DFT results

compound & space group & functional & remark & enthalpy of mixing ΔH$_{mix}$ from the P6/mmm end members VB$_2$ and NbB$_2$ [meV atom⁻¹] \\
\hline
Nb$_2$VB$_6$ & R$\bar{3}$m & rSCAN & doubtful: it includes the strain energy of another functional's geometry & 30.01 \\